Task: estimate the PET-MAD-S 1.6 (machine-learned potential) result for Ge5 Sn1 in Imm2 (+4.5% equibiaxial strain in (010), other strain components zero).
Answer: energy relative to the unstrained cell 38.01 meV/atom and mean in-plane stress, positive in tension 5.047 GPa